TeO₂ (tellurium(IV) oxide) (P2₁2₁2₁), (010) surface, 4.9 Å film; DFT-PBEsol; conduction band minimum below the vacuum level: 2.7 eV
InGa3As4 (Cm), (010) surface, 8.3 Å film; DFT-PBE; conduction band minimum below the vacuum level: 3.9 eV
GeSiO₄ (Pmn2₁), (100) surface, 4.2 Å film; HSE06@PBE; conduction band minimum below the vacuum level: 6.7 eV
Hg₃S₂Te (P3m1), (112̄0) surface, 6.6 Å film; DFT-HSE06; conduction band minimum below the vacuum level: 4.3 eV